Simulation summary

crystal; symmetry; case; functional; remark; result
Ti7GaN2; Fm-3m; -; AM05; -; electronic DOS in a window of about ±0.2 eV centered on the Fermi energy 1.000 states/eV per atom
Y2AlCo3 intermetallic; R-3m; at the lattice parameters of Y2FeCo3; LDA; -; electronic DOS in a window of about ±0.2 eV centered on the Fermi energy 1.032 states/eV per atom
ScTa3; Fm-3m; -; AM05; -; "electronic DOS in a window of about ±0.2 eV centered on the Fermi energy 1.555 states/eV per atom; avg. Fermi velocity v_F 4.038 10⁵ m/s"
Ni6PtPd; Fm-3m; -; r2SCAN; -; "electronic DOS in a window of about ±0.2 eV centered on the Fermi energy 1.123 states/eV per atom; spin polarisation of the electronic states near the Fermi level -75.77 %; maximum atom-resolved spin moment 0.922 μ_B"
ScRhPtSn intermetallic; I-4m2; -; vdW-DF-cx; -; "electronic DOS in a window of about ±0.2 eV centered on the Fermi energy 0.443 states/eV per atom; avg. Fermi velocity v_F 2.816 10⁵ m/s"
YPd6Sb; P4/mmm; +2.4% uniaxial strain along [001]; OFR2; -; electronic DOS in a window of about ±0.2 eV centered on the Fermi energy 0.424 states/eV per atom
AuCd-type MoPt; -; uniaxially strained by +1% along [100], zero transverse strain; MS0; -; "electronic DOS in a window of about ±0.2 eV centered on the Fermi energy 0.612 states/eV per atom; avg. Fermi velocity v_F 4.178 10⁵ m/s; elastic strain energy 2.773 meV atom⁻¹; applied uniaxial stress (σ > 0 for tension) 6.077 GPa"
Cs2MoBr5I; I4mm; at the lattice parameters of Rb2MoBr5I; PBEsol; -; "electronic DOS in a window of about ±0.2 eV centered on the Fermi energy 0.607 states/eV per atom; spin polarisation of the electronic states near the Fermi level 100 %; maximum atom-resolved spin moment 1.589 μ_B"
CoFe5 intermetallic; Amm2; +1.6% strain applied along the [100] axis; PBEsol; doubtful; "electronic DOS in a window of about ±0.2 eV centered on the Fermi energy 1.168 states/eV per atom; spin polarisation of the electronic states near the Fermi level 5.12 %; maximum atom-resolved spin moment 1.000 μ_B; elastic strain energy 3.728 meV atom⁻¹; applied uniaxial stress (σ > 0 for tension) 7.385 GPa"
Ti3Ir4 intermetallic; I4/mmm; -; r2SCAN; -; electronic DOS in a window of about ±0.2 eV centered on the Fermi energy 0.928 states/eV per atom
Co2Sn intermetallic; P63/mmc; at the lattice parameters of Co2Ge; LDA; -; "electronic DOS in a window of about ±0.2 eV centered on the Fermi energy 1.110 states/eV per atom; maximum atom-resolved spin moment 0.000 μ_B"
Pd4Cd3Ag2 intermetallic; Immm; -; r2SCAN; -; electronic DOS in a window of about ±0.2 eV centered on the Fermi energy 0.302 states/eV per atom